Q: What does DFT (r2SCAN) give for a neutral B interstitial in Sr2H3B5O11 (C2) (42-atom cell)?
A: The net magnetic moment of the simulation cell (spin only) is 1 μB and the highest spin moment of any atom is 0.179 μB.

Task: estimate the DFT (r2SCAN) result for Ga substituting for Sn (site 2 of 2) in Ca9Sn3O2 (P-3m1) (1 in 6).
Answer: net magnetic moment of the simulation cell (spin only) 1 μB and highest spin moment of any atom 0.109 μB